At the DFT-r2SCAN level, an O vacancy holding one H (charge -1; with two electrons trapped on metals) in amorphous oxide of Ga and Zn in the atomic ratio 1:1 (remark: not checked against measurements; a learned potential made the glass; with the core hole its sign may differ; some sites may ionize in a larger cell; some sites aren't minima in HSE06; some sites include a lasting rearrangement of the glass) shows a 1σ scatter of initial-state O 1s core-level binding-energy shifts over 27 sites, each averaged over the O within 4 Å of the defect, with respect to the same atoms in the defect-free structure of 0.10 eV.

At the DFT-r2SCAN level, an O vacancy holding one H (charge -1; with two electrons trapped on metals) in amorphous indium gallium zinc oxide with an atomic ratio of In:Ga:Zn = 10:1:1 (remark: not checked against measurements; a learned potential made the glass; with the core hole its sign may differ; most sites may ionize in a larger cell; some sites aren't minima in HSE06; some sites include a lasting rearrangement of the glass; most sites are probably less stable than at charge +1) shows a 1σ scatter of initial-state O 1s core-level binding-energy shifts over 23 sites, each averaged over the O within 4 Å of the defect, with respect to the same atoms in the defect-free structure of 0.10 eV.

At the DFT-r2SCAN level, an O vacancy holding one H (charge -1; with two electrons trapped on metals) in amorphous oxide of In and Ga in the atomic ratio 3:1 (remark: not checked against measurements; a learned potential made the glass; with the core hole its sign may differ; most sites may ionize in a larger cell; some sites aren't minima in HSE06; some sites include a lasting rearrangement of the glass; most sites are probably less stable than at charge +1) shows a 1σ scatter of initial-state O 1s core-level binding-energy shifts over 18 sites, each averaged over the O within 4 Å of the defect, with respect to the same atoms in the defect-free structure of 0.12 eV.